formula, symmetry, functional, Fermi-level density of states [per eV per atom]
Sr₄Ba₂As₃O₂, I4/mmm, r²SCAN+rVV10, 0.48
Cu₄Pd₅V, Pmma, r²SCAN, 0.45
VCoSb, F-43m, r²SCAN, 0.96
TiMg₂Sc₂, I4/mmm, r²SCAN, 0.47